hafnium (Hf) (space group P6₃/mmc), As_Hf at the (0001) I2 stacking fault | r2SCAN (remark: not checked against measurements) | segregation energy (on the site nearest the fault plane, negative if bound) -0.465 eV
zirconium nitride (ZrN) (space group Fm3̄m), Ti substituting for Zr at the cation-centred (111) coherent twin boundary | PBEsol on r²SCAN geometries (remark: not checked against measurements) | segregation energy (on the site nearest the fault plane, negative if bound) 0.251 eV | segregation energy (on the lowest site near the fault, negative if bound) 0.038 eV
boron phosphide (BP) (space group F4̄3m), O replacing P at the coherent twin interface with (111) twin plane, ortho-twin, in the +1 charge state | PBEsol on r²SCAN geometries (remark: not checked against measurements) | segregation energy (on the site nearest the fault plane, negative if bound, from the side of the polar fault on which the guest's energy is lower) 0.070 eV | segregation energy (on the lowest site near the fault, negative if bound, from the side of the polar fault on which the guest's energy is lower) 0.007 eV
Rh(110) with one top-layer Rh atom replaced by Sc | RPBE on rescaled rev-vdW-DF2 geometries (remark: the same calculation in rev-vdW-DF2 missed its lab check on pure metals; reference state: run without spin, though it may be magnetic) | segregation energy (from the like site 5.2 Å deep, negative if this site is favored) -0.69 eV
silicon carbide (SiC) (space group P6₃mc), S_C at the (4,4) quadruple Shockley stacking fault (4SSF) on (0001), 4H polytype, Zhdanov symbol read towards the Si-terminated face, charge state q = 0 | r²SCAN (VASP) (remark: not checked against measurements; the charge may not stay on the guest; a lower structure may be missing) | segregation energy (on the site nearest the fault plane, negative if bound, from the bulk's hexagonal site) -0.367 eV | segregation energy (on the lowest site near the fault, negative if bound, from the bulk's hexagonal site) -0.605 eV
titanium (Ti) (space group P6₃/mmc), chromium on the titanium sublattice at the γus configuration for (101̄0) slip by 1/3[1̄21̄0] | RPBE on r²SCAN geometries (remark: not checked against measurements) | segregation energy (on the site nearest the fault plane, negative if bound) -0.072 eV